Simulation summary

When TaPd2 in Immm is calculated with r2SCAN, the bulk elastic modulus is 225 GPa.

We ran r2SCAN on Ti$_3$NiSi$_3$ in No. 12 and found that its bulk elastic modulus is 165 GPa.